MACE-MPA-0 (machine-learned potential) gives SrPd$_{2}$Sn$_{2}$ (C2/m, No. 12) an atomic volume of 24.7 Å^3/atom.